First-principles data

According to HSE06, ZrHf3N4 in Pmm2 has a calculated band gap of 0.0 eV.